{"compound": "AsC2Ti3", "space_group": "No. 194", "method": "DFT (r2SCAN)", "compression modulus [GPa]": 203}
{"compound": "K2Se5", "space_group": "P212121", "system": "start: r²SCAN", "method": "GW (G0W0@r2SCAN)", "computed E_gap [eV]": 1.88}